According to r2SCAN, PdAu2Sn2 [C2/c] has a density of states within about 0.4 eV of the Fermi level of 0.339 states/eV per atom. According to vdW-DF-C09, Pt3TeSe5 [Cm] (remark: doubtful: it includes the strain energy of another functional's geometry) has an energy of formation of -0.3 eV/atom.